DFT results

(001)-oriented orthorhombic Pt4In surface (space group Imma), 6.9 Å thick layer / HISS (remark: doubtful: it includes the strain energy of another functional's geometry) / surface energy: 1.65 J m⁻²
SrRuPb2O6 (space group P21/c) / HSE06 / maximum atom-resolved spin moment: 1.879 μB
rhombohedral MgCu5 (space group R32), neutral H_{i}, 24-atom host supercell / HSE06 / electronic density of states near the Fermi level (within about 0.4 eV): 0.218 states/eV per atom
MgTa2O6 (space group P42/mnm), Fe substituting for Mg, 1 in 4 / r2SCAN / total magnetic moment per cell: 4 μB / maximum atom-resolved spin moment: 3.556 μB
(110)-oriented tetragonal Rh4CoGa5 surface (space group P4/mmm), 6.3 Å thick layer / r2SCAN / total magnetic moment per atom: 0.09 Bohr magnetons per atom
(10-10)-oriented hexagonal GaAl2As3 surface (space group P6_3mc), 6.9 Å thick layer / r2SCAN / ionization potential: 5.49 eV
SnGe3 (space group Cmcm), (001) surface, 4.2 Å film, hydrogen-capped / vdW-DF3-opt1 / calculated E_g (direct): 1.876 eV
Hf4RhCu (space group P4/mmm), neutral Cu vacancy, 24-atom cell, from the pure elements / mBEEF (remark: doubtful: it includes the strain energy of another functional's geometry) / defect formation energy: 1.50 eV
(110)-oriented tetragonal Hf2Pt2GaBi surface (space group I-42d), 6.7 Å thick layer / HSE12 (remark: doubtful) / electron work function: 4.16 eV
cubic Ti3In (space group Pm-3n), Mg_{In}, site fraction 1/8 / PBEsol / substitution energy: 1.60 eV
tetragonal Ti3Si2 (space group P4/mbm) / PET-MAD-S 1.6 (machine-learned potential) / heat of formation: -0.82 eV per atom
rhombohedral WMo7 (space group R-3m), neutral V_{Mo} (site 2 of 3), 32-atom cell, Mo-rich growth conditions / HSE06 (remark: doubtful: it includes the strain energy of another functional's geometry) / defect formation energy: 3.79 eV